DFT results

tetragonal LaYAl₂O₆ (space group I4̄2m)
functional: DFT (PBE)
formation energy: -3.29 eV/atom